First-principles data

eta2-AlCu (initial space group C2/m) was studied in GGA-PBEsol, where its density of states N(E) averaged over approximately EF ± 0.2 eV equals 0.204 states/eV per atom. Within GGA-PBEsol, V₃Te₂Se in P6̄m2, #187 is found to have an a-axis length of 3.514 Å, a lattice constant c of 10.45 Å, a ρ of 7.234 g/cm³ and an average nearest-neighbour interatomic distance of 2.605 Å.